Computed values

Fe₃RuPt₈ [C2/m, No. 12] was studied in AM05 (remark: not the ground state; doubtful: it includes the strain energy of another functional's geometry), where its energy of mixing from RuPt2 and FePt2 in the I4/mmm structure equals 4.448 meV/atom.